Formula & Space group & System & Method & Remark & Result \\
\hline
3C-SiC & F-43m & chromium interstitial, charge state +1, 5 unpaired electrons, free-carrier scattering neglected, defect concentration 1 × 10²⁰ cm⁻³ & HSE06 (partly with r²SCAN force constants) + T-matrix and Boltzmann transport & the same calculation in r2SCAN missed its lab check on dopants that give free carriers; the defect's scattering is probably a little low; leaves out scattering by the defect's spin or reorientation; may not be converged in the phonon mesh & κ_lat at 300 K with boundary scattering (L = 20 nm) 27.7 W/(m K); κ_lat at 300 K with boundary scattering (L = 100 nm) 56.9 W/(m K); κ_lat at 300 K with boundary scattering (L = 1000 nm) 100 W/(m K) \\
zinc-blende BP & F-43m & chlorine interstitial, q = +1, defect density 1×10²⁰ cm⁻³, without phonon-carrier scattering & HSE06 (partly with r²SCAN force constants) + T-matrix and Boltzmann transport & the same calculation in r2SCAN missed its lab check on dopants that give free carriers; from a small supercell, whose images affect the defect strongly & phonon thermal conductivity at 300 K including only the defect's force-constant perturbation and not its mass 267 W/(m K) \\
rhombohedral ZnInGaO4 & R3m & manganese incorporated on the gallium sublattice, ordered structural model, uncharged defects at 1 × 10²⁶ m⁻³, 4 unpaired electrons per defect, orientation-averaged & PBEsol (partly with r²SCAN force constants) + T-matrix and Boltzmann transport & the same calculation in r2SCAN missed its lab check; leaves out scattering by the defect's spin or reorientation; the real, disordered material conducts heat much less well & lattice thermal conductivity κ_L at 300 K in the mass-only approximation for defect scattering 22.7 W/(m K); lattice thermal conductivity κ_L at 300 K including only the force-constant perturbation of the defect 21.8 W/(m K) \\
alpha-Al2O3 & - & fluorine interstitial, q = +1, without phonon-carrier scattering, orientational average & HSE06 (partly with r²SCAN force constants) + T-matrix and Boltzmann transport & the same calculation in r2SCAN missed its lab check on dopants that give free carriers; the defect's scattering is probably a little low; may not be converged in the phonon mesh & 300 K lattice thermal conductivity at a defect density of 1E17 cm-3 37.3 W/(m K); phononic thermal conductivity at 300 K with 1 × 10¹⁸ defects per cubic centimeter 37.2 W/(m K); 300 K lattice thermal conductivity at a defect density of 1E19 cm-3 35.9 W/(m K); κ_latt(300 K) at a defect concentration of 1×10²⁰ cm⁻³ 28.2 W/(m K); 300 K lattice thermal conductivity at a defect density of 1E21 cm-3 13.8 W/(m K) \\